First-principles data

Crystal & Symmetry & System & Functional & Heat of formation [eV/atom] & observed \\
\hline
Cu4 S4 Zr1 & P-43m & - & r2SCAN+rVV10 & -0.68 & - \\
CaCd4Cl10 & R-3m & - & r2SCAN+rVV10 & -1.69 & - \\
B-type thulium monosilicate & - & - & r2SCAN meta-GGA & -3.73 & - \\
K3ZnH5 & I4/mcm & - & r2SCAN meta-GGA & -0.32 & - \\
lutetium oxide fluoride (LuOF) & P4/nmm & - & r2SCAN+D4 & -4.16 & - \\
Ba2 Cu7 Se6 & Amm2 & - & r2SCAN meta-GGA & -0.75 & - \\
Fe2 P2 Sr1 & I4/mmm & - & r2SCAN meta-GGA & -0.79 & - \\
Ba2 K2 Na8 O7 & P-3m1 & - & r2SCAN meta-GGA & -1.60 & - \\
Ga2 Np1 Si1 & P4/mmm & - & r2SCAN meta-GGA & -0.38 & - \\
La1 Rh4 Ti6 & P4/nmm & - & r2SCAN meta-GGA & -0.65 & - \\
Ga2 Lu1 Ni4 & P4_2/mnm & - & r2SCAN meta-GGA & -0.44 & - \\
tetrapotassium orthosilicate (K4SiO4) & C2/c & - & r2SCAN meta-GGA & -2.21 & - \\
PtIrCl8 & C222 & no spin & r2SCAN+rVV10 & -0.64 & - \\
Cu1 I5 Pb2 & P3m1 & - & r2SCAN+rVV10 & -0.56 & - \\
lanthanum monosulphide (LaS) & P6_3/mmc & - & r2SCAN meta-GGA & -2.24 & LaS (Fm-3m): formation enthalpy = -456 kJ/mol (298 K) \\
Rb3 S4 Ta1 & I-43m & - & r2SCAN+rVV10 & -1.45 & - \\